Calculated properties

We ran r2SCAN meta-GGA on F substituting for C at the C core of a 90° Shockley partial in SiC (space group F-43m) (Burgers vector 1/6⟨112⟩, line along ⟨110⟩, glide plane (111), core structure: glide set, with the double-period reconstruction, one defect per 12.3 Å of line) (remark: an electronic state is unsure) and found that its d_min(F–X) in bulk, X = any neighboring atom, charge state +2 is 1.79 Å, its Löwdin partial charge of F in the bulk for the +2 charge state is -0.43 e and its Hirshfeld magnetic moment of F in the bulk in charge state +2 is 0.05 Bohr magnetons.